According to optB88-vdW//rev-vdW-DF2, PF3 adsorbed on Ru(0001) precovered with 5.9 CO per nm² (1.02 nm² cell) (remark: the same calculation in rev-vdW-DF2 missed its lab check on clean surfaces) has an energy of adsorption (negative = exothermic) of -1.76 eV and an adsorption energy relative to that on the clean surface (positive = destabilized) of 0.04 eV.
According to HSE06-D3//r2SCAN+rVV10, aniline adsorbed on bare GaN(10-10) (coverage 1.01 per nm², intact) (remark: not checked against measurements) has an adsorption energy, defined as E(adsorbate/surface) − E(surface) − E(free adsorbate) of -2.14 eV.
According to r2SCAN+rVV10//rev-vdW-DF2, HCOOH* on Mo(110) (remark: the same calculation in rev-vdW-DF2 missed its lab check) has an energy of adsorption (negative = exothermic) of -1.93 eV and a formation energy w.r.t. H2O(g) + CH4(g) + H2(g) of 0.32 eV.
According to RPBE-D3//r2SCAN+rVV10, adsorption structure of TaCl5 on dehydrated a-SiO2 bearing 1.4 free OH nm⁻² and strained, surface-exposed silicon atoms (coverage 0.69 per nm², intact) (remark: the same calculation in r2SCAN+rVV10 missed its lab check; one small patch, and a learned potential made the glass; the surface is metastable, as it has a lower form; at best metastable, as a reacted form is lower in r2SCAN+rVV10; a bond of the surface opens) has an adsorption energy, defined as E(adsorbate/surface) − E(surface) − E(free adsorbate) of -0.78 eV.
According to RPBE//rev-vdW-DF2, NbF5 adspecies on the Si termination of NbSi2(10-12) (remark: the same calculation in rev-vdW-DF2 missed its lab check) has an energy of adsorption (negative = exothermic) of 0.67 eV and a formation energy (reference species: Nb(s), HF(g), H2(g)) of -3.98 eV.
At the r2SCAN+rVV10 level, AlMe2Cl adsorbed on bare RuO2(110) (coverage 0.85 per nm², intact) (remark: this method missed its lab check; partly dissociated, with a bond stretched by over 18%; the slab's magnetism is unchecked; the slab's magnetism is probably much exaggerated; counts from the monomer, though the vapour can be largely dimers; at best metastable, as a reacted form is lower in r2SCAN+rVV10) shows an adsorption energy, defined as E(adsorbate/surface) − E(surface) − E(free adsorbate) of -3.01 eV.
At the vdW-DF2 level, atomic N adsorbed on bare β-Mo2N(001) (coverage 0.69 per nm²) (remark: the same calculation in r2SCAN+rVV10 missed its lab check; the surface is metastable, as it has a lower form) shows an adsorption energy, defined as E(adsorbate/surface) − E(surface) − E(free adsorbate) of -5.79 eV and an E_ad referenced to 0.5 N2 of -0.67 eV.
According to rev-vdW-DF2, ethylene glycol adsorbed on bare Cu(111) (coverage 1.14 per nm², intact) (remark: the same calculation in r2SCAN+rVV10 missed its lab check) has an adsorption energy, defined as E(adsorbate/surface) − E(surface) − E(free adsorbate) of -0.61 eV.
According to r2SCAN+rVV10, HexSH adsorbed on hydroxylated monoclinic ZrO2(-111), with 4.5 bridging OH per nm² (coverage 0.75 per nm², intact) (remark: not checked against measurements; at best metastable, as a reacted form is lower in r2SCAN+rVV10) has an adsorption energy, defined as E(adsorbate/surface) − E(surface) − E(free adsorbate) of -1.24 eV.
At the RPA@PBEsol//r2SCAN+rVV10 level, TiCl4 on chlorinated rutile TiO2(110) (2.6 terminal Cl and 2.6 bridging Cl per nm²) (coverage 0.87 per nm², intact) (remark: not checked against measurements; depends on the slab's thickness) shows an adsorption energy, defined as E(adsorbate/surface) − E(surface) − E(free adsorbate) of -0.50 eV.
According to RPBE//rev-vdW-DF2, CH3 adsorbed on Al-terminated θ-CuAl2(001) precovered with 4.1 CH3 per nm² (1.46 nm² cell) (remark: the same calculation in rev-vdW-DF2 missed its lab check on clean surfaces; the surface itself rearranges) has an energy of adsorption (negative = exothermic) of -1.86 eV and an adsorption energy relative to that on the clean surface (positive = destabilized) of 0.09 eV.
According to rev-vdW-DF2, MeOH adsorbed on θ-TaN(0001), with a full layer of NH in the places of the next N (coverage 1.12 per nm², intact) (remark: not checked against measurements; an idealized termination) has an adsorption energy, defined as E(adsorbate/surface) − E(surface) − E(free adsorbate) of -0.34 eV.
At the rev-vdW-DF2//r2SCAN+rVV10 level, N2 adsorbed on amorphous Al2O3 with 7.2 OH per nm² (coverage 0.90 per nm², intact) (remark: not checked against measurements; one small patch, and a learned potential made the glass; the surface is metastable, as it has a lower form) shows an adsorption energy, defined as E(adsorbate/surface) − E(surface) − E(free adsorbate) of -0.18 eV.
At the rev-vdW-DF2 level, HI on the bare tungsten (110) surface (coverage 0.88 per nm², intact) (remark: the same calculation in r2SCAN+rVV10 missed its lab check; at best metastable, as a reacted form is lower in r2SCAN+rVV10) shows an adsorption energy, defined as E(adsorbate/surface) − E(surface) − E(free adsorbate) of -0.84 eV.
At the RPBE//rev-vdW-DF2 level, adsorbed AlCl2I on Al/Sc-terminated Al3Sc(111) (remark: the same calculation in rev-vdW-DF2 missed its lab check; some starts fell apart, so it may be short-lived) shows an energy of adsorption (negative = exothermic) of -1.19 eV and a formation energy relative to Al(s), HCl(g), HI(g) and H2(g) of -4.00 eV.
At the HSE06-D3//r2SCAN+rVV10 level, acetic acid adsorbed on 4H-SiC(0001), with one H on each top Si atom (coverage 1.02 per nm², intact) (remark: not checked against measurements) shows an adsorption energy, defined as E(adsorbate/surface) − E(surface) − E(free adsorbate) of -0.28 eV.